First-principles data

compound; symmetry; theory; calculated band gap with spin-orbit coupling [eV]
Li₃InPu₃S₈; R-3m; r2SCAN meta-GGA; 0.00
Cu10Hg3Zn2Sn5S20; C2; r2SCAN meta-GGA; 0.09
RbPbCo₂Cl₈; R-3; r2SCAN+U+rVV10; 0.00
FrYbCuS₃; Cmcm; r2SCAN+rVV10; 0.00